First-principles data

With PBEsol+DMFT, we obtain for CFe₂Ge₂ScY (#8) a largest lasting moment of a d shell in the paramagnet of 0.208 μB, a largest instantaneous moment of a d shell of 1.732 μB and a mass enhancement of the quasiparticles of 1.217. Calculations on C₂TaZr₃ (#6) with HSE06 yield a calculated band gap of 0.00 eV. Calculations on Ga3Cu3SeS5 (P31m) with r²SCAN+D3(BJ) yield a calculated band gap of 0.38 eV. Calculations on Na₃SSe₃V (#160) with PET-OMat-S+D3(BJ) (machine-learned potential) yield a lowest optical phonon at the zone centre (negative if imaginary) of 10.78 cm⁻¹. Calculations on CuLaSb (#194) with HSE06 yield a calculated band gap of 0.00 eV. With PET-OMat-S (machine-learned potential), we obtain for BaCu₂S₄Sn (#23) (at a pressure of 4 GPa) a volume of 22.4 Å³/atom. With rev-vdW-DF2, we obtain for PdSe₃Si (#12) ([100] axis strained uniaxially by -1%) an electron effective mass of 0.32 m_e. With PET-OMat-S (machine-learned potential), we obtain for Ta7Ni (I4/mmm) a shear modulus (Hill average) of 46.19 GPa, a Young's modulus (Hill average) of 128.3 GPa, an elastic constant C11 of 256.7 GPa, an elastic constant C12 of 161.0 GPa, an elastic constant C13 of 160.3 GPa and an elastic constant C33 of 245.7 GPa. With vdW-DF, we obtain for ordered MgTe₀.₂Se₀.₈ (#71) (biaxial ε_∥ = -1%, (100) plane) a calculated smallest direct gap of 1.216 eV. With HSE06, we obtain for CuMg₅Rh (#123) (in the unit cell of Mg₅RhAg) a calculated band gap of 0.00 eV. With PBEsol, we obtain for Co₂MoPt (#139) (at a pressure of 2.5 GPa) a volume of 12.5 Å³/atom. Calculations on GdNbO4 (C2/c) (+2% uniaxial strain along [010]) with PET-OMat-S (machine-learned potential) yield a volume of 13.3 Å³/atom. Calculations on Cs3Ag2Cl3IBr (I-4m2) with HSE06 yield a calculated band gap of 2.83 eV. With PBEsol+SOC, we obtain for B₂Y (#191) (in the unit cell of NpB₂) a calculated band gap of 0.00 eV. Measurements on unstrained B2Y (P6/mmm) find a band gap of 0 eV (metallic, no gap). Calculations on RbSc5Te4Se4 (Cm) (+3.6% biaxial strain in the (001) plane) with revPBE0 yield a calculated smallest direct gap of 2.379 eV. With r2SCAN, we obtain for AlGeTaO6 (P42nm) (+2% uniaxial strain along [001]) a volume of 10.1 Å³/atom. With r2SCAN, we obtain for ordered Mg₀.₅Cd₀.₅S (#123) a calculated band gap of 0.73 eV. With PET-OMAD-S (machine-learned potential), we obtain for ordered Cd₀.₂Mg₀.₈S₀.₆Te₀.₄ (#44) a formation energy of -1.02 eV/atom. Calculations on Be8Ta3Ti (Fmmm) with r2SCAN yield a density of 8.067 g/cm³, a mean distance to the nearest neighbour of 2.259 Å, a lattice constant a of 5.918 Å, a lattice constant b of 7.301 Å, a lattice constant c of 12.63 Å and a mean distance from the Ti site to its 12 nearest neighbours of 2.572 Å. With r2SCAN, we obtain for BaSrRhGe (R3m) (-2% biaxial strain in the (0001) plane) (remark: doubtful) a mean Fermi velocity of 2.520 10⁵ m/s. With HSE06, we obtain for Ir₂LuTi₂ (#139) a formation energy of -0.93 eV/atom. Calculations on F₆HgMo (#194) with r²SCAN+rVV10 yield a calculated band gap of 0.60 eV. Calculations on C₇H₄Cl₂Se (#11) with rVV10 (remark: without LO-TO splitting) yield a highest zone-center phonon of 3119 cm-1. Calculations on hexagonal La₂O₃ (sheared by +1.5% between the [1-100] and [0001] axes) with PBEsol+D3(BJ) (remark: doubtful) yield an electron effective mass of 1.25 m_e.